rev-vdW-DF2 predicts that Re2Mo2SSe7 (space group P3m1) has a density of states within about 0.4 eV of the Fermi level of 0.476 states/eV per atom.
DFT (PBE) predicts that Ru2Cl3Br3 (space group Pm) (+1% biaxial strain in the (001) plane) (remark: doubtful) has a density of states within about 0.4 eV of the Fermi level of 0.631 states/eV per atom.
DFT (r2SCAN) predicts that PdS$_{2}$ (space group Pbca) (ε$_{biax}$ = +1.6% in the (010) plane) has a density of states within about 0.4 eV of the Fermi level of 0.154 states/eV per atom.
GFN1-xTB (tight binding) predicts that NbWMo2S8 (space group Pmm2) (-2% biaxial strain in the (010) plane) (remark: doubtful: it relaxed to a cell whose proportions differ from the given one's by over 8%) has a density of states within about 0.4 eV of the Fermi level of 0.279 states/eV per atom, an energy relative to the unstrained cell of 7.848 meV/atom and a mean in-plane stress, positive in tension of -3.979 GPa.